{"compound": "the reaction (CH3)2NNH2* → CH3N(CH2)NH2* + H* on Ru(0001) precovered with 1.9 chd per nm²", "system": "1.59 nm² cell, chd: 1,3-cyclohexadiene", "method": "rev-vdW-DF2", "remark": "this method missed its lab check on clean surfaces' barriers; any barrier to entering the layer is left out", "apparent activation barrier, referenced to the gas-phase reactant [eV]": -0.75}
{"compound": "the reaction Mo(CH2CHCHCH2)3* → Mo(CH2CHCHCH2)2(CH2CHCCH2)* + H* on Mo(110) precovered with 9.1 NH per nm²", "system": "1.75 nm² cell", "method": "RPBE//rev-vdW-DF2", "remark": "the layer has a lower arrangement that the search missed; any barrier to entering the layer is left out", "apparent activation barrier, referenced to the gas-phase reactant [eV]": 1.46}
{"compound": "reaction HI* → H* + I* on Rh(111) precovered with 1.9 (EtCp) per nm²", "system": "lateral cell area: 1.57 nm²", "method": "rev-vdW-DF2", "remark": "this method missed its lab check on clean surfaces' barriers; any barrier to entering the layer is left out; the saddle is mainly another motion than the bond's breaking", "apparent activation barrier, referenced to the gas-phase reactant [eV]": -0.47}
{"compound": "the reaction Ir(MeCp)(cod)* → Ir(cod)* + (MeCp)* on Ir(111) precovered with 1.2 (MeCp) per nm²", "system": "1.61 nm² cell, cod: 1,5-cyclooctadiene", "method": "rev-vdW-DF2", "remark": "this method missed its lab check on clean surfaces' barriers; the path may rise further; any barrier to entering the layer is left out; only an estimate, as no saddle converged", "apparent activation barrier, referenced to the gas-phase reactant [eV]": 0.19}